Calculated properties

crystal & case & method & average Born dynamical charge of N transverse to the c axis [e] & average Born effective charge of N, ∥ c [e] \\
\hline
wurtzite-type Al$_{0.75}$Sc$_{0.25}$N with gallium substituted on 16.7% of the cation sites & (0001) film, ε$_{xx}$ = ε$_{yy}$ = +2%, single SQS cell (Al$_{28}$Sc$_{12}$Ga$_8$N$_{48}$) & r2SCAN+rVV10 & -2.72 & -2.91 \\